compound & symmetry & functional & softest optical mode frequency at q = 0 (negative if unstable) [cm-1] \\
\hline
BaSr$_{2}$Zr$_{3}$O$_{9}$ & #123 & MACE-MPA-0 (machine-learned potential) & -71.20 \\